Calculated properties

Calculations on the N(O) defect in bixbyite In2O3 (space group Ia-3, cubic) (C1-symmetric defect with net charge +2) with HSE06 at r2SCAN's lattice yield a d(N–O) at the defect of 1.380 angstrom. Calculations on an In dangling-bond defect (two In–P back bonds, one In–O) in the interfacial region of Al2O3 on In-terminated InP(001) (in InP, 0.3 Å from the lower cation-terminated InP(001)/Al2O3 interface (no. 2)) with DFT-HSE06 (remark: one site in one model; the defect moves or rebonds away from this site) yield a net spin moment, q = +1 of 0.00 Bohr magnetons, an In–O bond length, the shortest bond of the In atom, in charge state +1 of 2.091 angstrom and an IAO charge on the indium atom (q = +1) of 0.81 e.